Computed values

When Ca4NBiTe (Cmcm) is calculated with PET-OMAD-S (machine-learned potential), the arithmetic mean of the Voigt and Reuss shear moduli is 31.21 GPa, the modulus of elasticity (Hill average) is 76.15 GPa, the Voigt-Reuss-Hill Poisson ratio ν_VRH is 0.220, the longitudinal wave velocity of the polycrystalline aggregate is 4.302 km/s, the transverse elastic wave velocity in the polycrystal is 2.578 km/s and the ΘD (elastic) is 287.3 K.